Fe2RuCo5Ni2 (Cm, monoclinic) / r²SCAN (remark: doubtful: it includes the strain energy of another functional's geometry) / formation enthalpy: 0.1 eV per atom
Zr2Co2Al (Immm, orthorhombic) / r2SCAN+rVV10 / formation enthalpy: -0.4 eV per atom
Hg2ZnTe3 (I-4m2, tetragonal) / PBEsol / formation enthalpy: -0.2 eV per atom
Zr3S3Se2Te (Cm, monoclinic), two-dimensional (2D) nanosheet, number of layers: 1 / LDA (remark: doubtful: it includes the strain energy of another functional's geometry) / formation enthalpy: -1.4 eV per atom
FePt2Zn (P4/mmm, tetragonal) / mBEEF (remark: doubtful: it includes the strain energy of another functional's geometry) / formation enthalpy: -0.5 eV per atom
DyNbO4 (C2/c, monoclinic) / MACE-MPA-0 (machine-learned potential) / formation enthalpy: -3.3 eV per atom
Ga2Al3As3Sb2 (Imm2) / LDA (remark: doubtful: it includes the strain energy of another functional's geometry) / formation enthalpy: -0.3 eV per atom
NaLi3Po4Se4S4 (C222) / AM05 (remark: doubtful: it includes the strain energy of another functional's geometry) / formation enthalpy: -0.5 eV per atom